DFT results

lautite (CuAsS) (Pnma) by revTPSS -> density of states within about 0.4 eV of the Fermi level 0.094 states/eV per atom